formula  symmetry  functional  average volume per atom [Å³ per atom]
Ru₂TaSi  No. 123  SCAN+rVV10  13.7